Calculated properties

formula, space group, case, method, remark, calculated bandgap [eV], experiment
PtS2Se2Ti, P-3m1, in the HfPtS2Se2 lattice, HSE06+D3(BJ), -, 0.23, -
Al4IrSi2Y, P4/mmm, -, hybrid DFT (HSE06), -, 0.00, -
ReCrB2, Amm2, -, hybrid DFT (HSE06), -, 0.00, -
AtO2Ta, Cmcm, -, HISS, -, 1.16, -
famatinite In0.25Ga0.75As, -, pressure: 1.5 GPa, MS2, -, 0.64, "In0.25Ga0.75As (alloy, F-43m): band gap = 1.18 eV (film, strained on GaAs, optical measurement)"
Mn2O6Zr, P-31m, pressure: 2.5 GPa, DFT-LDA, not the ground state, 0.82, -
CdKLiO2, P3m1, -, hybrid DFT (HSE06), -, 2.71, -
CuLaNiSi2, I-4m2, in the ZrNiCuSi2 lattice, BLYP, -, 0.00, -
SrZnB2O5, C2, -, DD-PBE0, -, 7.28, -
AgBHg2S4, I-4, -, hybrid DFT (HSE06), -, 1.31, -
GeSnO3, R-3, on the lattice of CdSnO3, LAK, -, 1.46, -
ordered Ta0.5Nb1.5GaB, Cm, -, HISS, -, 0.00, -
NaTe, C2/m, -, hybrid DFT (HSE06), -, 1.20, -
MgPd2Pt2, Immm, in the Pt2Pd2Zn lattice, hybrid DFT (HSE06), -, 0.00, -
GaPt2SbZr2, I-42d, -, hybrid DFT (HSE06), -, 1.41, -
aluminum vanadate, F-43m, "biaxially strained by +2% in the (001) plane, cell otherwise fixed", MS2, -, 3.49, -